DFT results

PBE0-D3(BJ)/SMD//B3LYP-D4 gives the aqueous cleavage of the Ge-Si bond of GeH2F-SiH3 (a cluster model of SiGe) by water (3 further explicit waters, in pure water, direct path with no adduct) (remark: this method missed its lab check) a Gibbs energy of the reactant complex relative to the separated reactants (25 °C) of 19.4 kJ/mol, a Gibbs energy of the transition state relative to the separated reactants (Ge-O forms, Ge-Si breaks and 3 H transfers, 25 °C) of 156.6 kJ/mol and a Gibbs energy of the product complex relative to the separated reactants (25 °C) of 7.0 kJ/mol.
RPBE on rescaled r2SCAN geometries predicts that a free-standing [100] nanowire (d = 1.2 nm) of TaP (I4₁md, No. 109) (modeled as a periodic Ta₁₂P₁₂ cell of 24 atoms) (remark: functionals differ widely on its moments; another spin state competes) has a largest atomic magnetic moment of 0.30 μB, a lowest atomic magnetic moment (negative if opposed to the largest) of -0.29 μB and a net sum of the atomic magnetic moments (per 24-atom cell) of 0.04 μB.
rev-vdW-DF2 gives an ordered monolayer of the thiol C12H26S (R-SH → RS* + ½ H2, R = dodecyl) on bare WC(0001), ending in W (5.47 molecules per nm², 2 per cell) a number of gauche bonds in the tails of 0 per cell, a mean number of bonds to the surface of 3 per molecule and a mean bond length from the molecule's S to the surface's W of 2.46 Å.
rev-vdW-DF2//r2SCAN+rVV10 gives the reaction O-Ti(OEt)3* + H2O → O-Ti(OH)(OEt)2* + EtOH (co-reactant's ligand exchange; following O-H* + Ti(OEt)4 → O-Ti(OEt)3* + EtOH; the grafted Ti is bonded to one O of the surface) on α-cristobalite SiO₂(101) at a hydroxyl coverage of 4.9 nm⁻² (one OH per silanol Si) (cell area 1.63 nm²) (remark: not checked against measurements) an adsorption energy before reaction (negative if bound) of -0.67 eV, a reaction energy (from the separated reactants to the separated products) of 0.31 eV, a reaction energy (from the separated reactants to the separated products, at the best site found) of 0.20 eV, a reaction energy (from the separated reactants to the adsorbed products, before desorption) of -0.57 eV and a desorption energy of the gaseous product of 0.88 eV.
RPBE on r2SCAN geometries predicts that V on Mo's site in Mo2C (Pbcn) (rich limits set by the pure elements or spontaneous vacancies, ignoring other compounds) (remark: not checked against measurements) has a solution energy (Mo-rich, V from bulk V) of -0.65 eV and a solution energy (C-rich, V from bulk V) of -0.92 eV.
PBEsol on HSE06 geometries gives the Y vacancy next to N substituting for O in cubic Y₂O₃ (q = -3, S = 1/2, 6-fold coordinated Y site with a mean O–Y distance of 2.28 Å, approximate C1 symmetry) a net spin on all the N atoms of 0.86 electrons, a net spin on all the O atoms of 0.12 electrons and a net spin on all the Y atoms of 0.02 electrons.
transition-state theory on RPBE//r2SCAN+rVV10 gives the reaction ZrCl4 → ZrCl3* + Cl* (dissociative adsorption) on bare β-Si3N4(0001) (cell area 1.50 nm²) (remark: r2SCAN+rVV10 missed its lab check on barriers; a higher saddle may lie on the way; other bonds change too) a log10 of the rate constant of crossing the barrier in s⁻¹ (from the adsorbed state, 100 °C) of -14.0, a log10 of the rate constant of crossing the barrier in s⁻¹ (from the adsorbed state, 200 °C) of -8.2, a log10 of the rate constant of crossing the barrier in s⁻¹ (from the adsorbed state, 300 °C) of -4.4 and a log10 of the rate constant of crossing the barrier in s⁻¹ (from the adsorbed state, 400 °C) of -1.7.
PBEsol on HSE06 geometries gives Nb substituting for Hf next to Lu substituting for Hf in m-HfO₂ (charge +1, spin 1/2, about C1 symmetry, nucleus: Lu with 7 O at 2.15 to 2.33 Å, part of the defect, 2.33 Å from the atom with the most spin) (remark: the isotropic part lacks core polarization) an isotropic ¹⁷⁵Lu hyperfine coupling a of -13.9 MHz and an axial ¹⁷⁵Lu hyperfine coupling b (A∥ = a + 2b) of 0.89 MHz.
PBEsol on HSE06 geometries gives Y substituting for Hf next to La substituting for Hf in HfSiO₄ (I4₁/amd, No. 141) (charge 0, spin 1, about C1 symmetry, nucleus: O with 1 Si at 1.66 Å and 2 Hf at 2.18 to 2.29 Å, 2.26 Å from the atom with the most spin) (remark: the defect's images may have set the spin's place) an isotropic ¹⁷O hyperfine coupling a of -16.4 MHz, an axial ¹⁷O hyperfine coupling b (A∥ = a + 2b) of -23.7 MHz, a quadrupole coupling eQVzz/h of ¹⁷O of 3.35 MHz and a net spin on the atom (in its Voronoi cell) of 0.297 electrons.
PBE0-D3(BJ)/SMD//B3LYP-D4 with no outer waters gives the aqueous conversion of [Hf(C3H6NO3)(OH)3(H2O)] (distorted octahedral, singlet, ligand bound by 1 alcohol O and 1 carboxyl O, protonated at amine N) to [Hf(C3H6NO3)(OH)3(H2O)] (octahedral, singlet, ligand bound by 1 amine N and 1 carboxyl O, protonated at alcohol O) (ligand, in any protonation state: L-serinate) (remark: not checked against measurements) a standard Gibbs energy change at 25 °C of -16.8 kJ/mol.
ωB97M-V/SMD//B3LYP-D4 gives In-As bond breaking by HF(aq) in InAs modeled as an In(OH)₂(H₂O)-AsH₂ cluster (+1 explicit H₂O, etchant 1 mol/L, metal coordinates the incoming group first) (remark: this method missed its lab check; the metal has fewer neighbors than in many solids, so may react far more easily than its film; the metal may hold too few waters; ωB97M-V's barriers on metals are below measured ones) a gas-phase electronic part of the Gibbs energy barrier at 25 °C of 199.7 kJ/mol, a continuum solvation part of the Gibbs energy barrier at 25 °C of -78.2 kJ/mol, a zero-point part of the Gibbs energy barrier at 25 °C of -18.9 kJ/mol, a thermal enthalpy part of the Gibbs energy barrier at 25 °C of -0.8 kJ/mol and an entropic (-TΔS) part of the Gibbs energy barrier at 25 °C of 1.7 kJ/mol.
DFT-LDA predicts that wurtzite GaN with Mg on 8.33% of the cation sites and Ti on 8.33% of the cation sites ((0001) film at -2% biaxial strain, one quasi-random Ga40Mg4Ti4N48 cell, uniform polarization reversal through the layered hexagonal structure) (remark: the same calculation in r2SCAN+rVV10 missed its lab check; real films switch at far lower fields) has an intrinsic coercive field from the path's steepest slope (forward) of 44.9 MV/cm and an intrinsic coercive field from the path's steepest slope (backward) of 42.4 MV/cm.
r²SCAN gives the Σ5 (310)[001] symmetric tilt coincidence-site-lattice boundary in CsCl-type IrAl with Ni occupying the Ir site (solute swapped for an Ir atom 2.1 Å from the plane of the boundary, one per 0.85 nm² of boundary area) (remark: not checked against measurements) a segregation energy from a substitutional site in bulk IrAl (negative if bound) of 0.12 eV.
r2SCAN on HSE06 geometries gives a substitutional Sb atom next to a substitutional Au atom in diamond cubic Si (Fd3̄m, No. 227) (charge -1, spin 1/2, about Cs symmetry, nucleus: Si with 4 Si at 2.32 to 2.36 Å, 3.84 Å from the atom with the most spin, mean of 2 alike) a net spin on the atom (in its Voronoi cell) of 0.019 electrons.
r2SCAN+rVV10 gives SiMe3Cl adsorbed on bare diamond(100), with symmetric dimers (2×1) (coverage 0.99 per nm², reacted: split into SiC2H6Cl (on C) and CH3 (on C), 1 Si-C bond opened) (remark: this method missed its lab check; other products may be lower) a reactive adsorption energy from the gas (negative if exothermic) of -3.28 eV.
transition-state theory on PBEsol with r2SCAN+rVV10's prefactor predicts that Sn on 1L 1T-SnS₂ (one adsorbed atom) (remark: the same calculation in r2SCAN+rVV10 missed its lab check on barriers) has a rate per path of hopping in the easiest direction (25 °C) of 4.1e+06 s⁻¹, a rate per path of hopping in the easiest direction (100 °C) of 6.1e+07 s⁻¹, a rate per path of hopping in the easiest direction (250 °C) of 1.3e+09 s⁻¹ and a rate per path of hopping in the easiest direction (400 °C) of 7.5e+09 s⁻¹.